Compound & System & Method & Result \\
\hline
interstitial H at the Σ5 (310)[001] symmetric tilt grain boundary in fcc Cu & one H atom per 0.20 nm² of boundary, pulled along its normal at 0 K with the lateral lattice held, 40-site bicrystal 3.6 Å across at its narrowest with boundaries 12 Å apart, strain counted from the clean bicrystal's length, tension positive & r2SCAN & normal stress (at 0% strain) -1.4 GPa; normal stress (at 3% strain) 4.1 GPa; normal stress (at 6% strain) 7.8 GPa; normal stress (at 9% strain) 11.5 GPa; normal stress (at 12% strain) 14.4 GPa; normal stress (at 13.5% strain) 15.3 GPa \\
Σ3 (110) twist grain boundary in bcc Mo & elongated normal to the grain boundary at 0 K with transverse dimensions constrained, 39-site bicrystal of least width 2.7 Å, boundaries separated by 15 Å, 450 eV plane-wave cutoff, strain based on the clean bicrystal's length, positive values tensile & r2SCAN & normal stress (at 18% strain) 40.8 GPa; normal stress (at 18.75% strain) 41.3 GPa \\